Simulation summary

At the EAM (force field) level, rhombohedral TiZr2Al (R-3m) (uniaxial strain ∥ [11-20]: -1.6%) shows a strain energy Es of 0.661 meV atom⁻¹ and a uniaxial stress (tension positive) of -0.565 GPa.